rev-vdW-DF2 run on bare m-HfO2(001) surface, ordered monolayer of the alcohol C4H10O (R-OH → RO* + H*, R = butyl, H* on a surface anion), 3.79 molecules/nm², 1 per cell (remark: this kind of calculation missed its lab check; such tilts were far too large) finished: chain tilt with respect to the substrate normal = 63 deg
rev-vdW-DF2 run on bare W(110) surface, ordered monolayer of the phosphonic acid C10H6F17O3P (R-PO(OH)2 → RPO3* + H2, R = 1H,1H,2H,2H-perfluorodecyl), 2.83 molecules/nm², 1 per cell (remark: this kind of calculation missed its lab check; such tilts were far too large) finished: chain tilt with respect to the substrate normal = 49 deg
rev-vdW-DF2 run on bare Cu(111) surface, ordered monolayer of the carboxylic acid C12H22O2 (R-COOH → RCOO* + ½ H2, R = undec-10-enyl), 3.64 molecules/nm², 1 per cell (remark: this kind of calculation missed its lab check; such tilts were far too large) finished: chain tilt with respect to the substrate normal = 50 deg
rev-vdW-DF2 run on bare (0001) surface of α-Al2O3, ordered monolayer of the amine C4H11N (R-NH2 → RNH2*, R = butyl), 5.11 molecules/nm², 1 per cell (remark: this kind of calculation missed its lab check; such tilts were far too large) finished: chain tilt with respect to the substrate normal = 30 deg
rev-vdW-DF2 run on bare Ru(0001) surface, ordered monolayer of the phosphonic acid C12H24F3O3P (R-PO(OH)2 → RPO3H* + ½ H2, R = 12,12,12-trifluorododecyl), 3.17 molecules/nm², 1 per cell (remark: this kind of calculation missed its lab check; such tilts were far too large) finished: chain tilt with respect to the substrate normal = 53 deg
rev-vdW-DF2 run on bare monoclinic WO3(001), ordered monolayer of the amine C6H7N (R-NH2 → RNH2*, R = phenyl), 1.84 molecules per nm², 1 per cell (remark: this kind of calculation missed its lab check; such tilts were far too large) finished: chain tilt with respect to the substrate normal = 47 deg
rev-vdW-DF2 run on bare Mo(110), ordered monolayer of the amine C12H27N (R-NH2 → RNH2*, R = dodecyl), 4.77 molecules per nm², 1 per cell (remark: this kind of calculation missed its lab check; such tilts were far too large) finished: chain tilt with respect to the substrate normal = 32 deg
rev-vdW-DF2 run on β-Si3N4(0001) surface with 6.0 OH/nm² and 6.0 NH/nm², ordered monolayer of the aminosilane C14H16F17NSi (O-H* + R-SiMe2(NMe2) → O-SiMe2R* + HNMe2, R = 1H,1H,2H,2H-perfluorodecyl), 2 molecules/nm², 1 per cell (remark: this kind of calculation missed its lab check; such tilts were far too large) finished: chain tilt with respect to the substrate normal = 56 deg
rev-vdW-DF2 run on bare Cu2O(111), ordered monolayer of the sulfonic acid C18H38O3S (R-SO3H → RSO3* + H*, R = octadecyl, H* on a surface anion), 3.23 molecules per nm², 1 per cell (remark: this kind of calculation missed its lab check; such tilts were far too large; a non-stoichiometric surface may be more stable; includes a rearrangement of the surface) finished: chain tilt with respect to the substrate normal = 53 deg
rev-vdW-DF2 run on bare Ag(111) surface, ordered monolayer of the phosphonic acid C10H6F17O3P (R-PO(OH)2 → RPO3H* + ½ H2, R = 1H,1H,2H,2H-perfluorodecyl), 2.78 molecules/nm², 1 per cell (remark: this kind of calculation missed its lab check; such tilts were far too large) finished: chain tilt with respect to the substrate normal = 49 deg
rev-vdW-DF2 run on bare Co(0001), ordered monolayer of the phosphonic acid C8H19O3P (R-PO(OH)2 → RPO3* + H2, R = octyl), 4.76 molecules per nm², 1 per cell (remark: this kind of calculation missed its lab check; such tilts were far too large) finished: chain tilt with respect to the substrate normal = 38 deg
rev-vdW-DF2 run on bare anatase TiO2(101), ordered monolayer of the phosphonic acid C12H11O3P (R-PO(OH)2 → RPO3H* + H*, R = biphenyl-4-yl, H* on a surface anion), 2.58 molecules per nm², 1 per cell (remark: this kind of calculation missed its lab check; such tilts were far too large) finished: chain tilt with respect to the substrate normal = 46 deg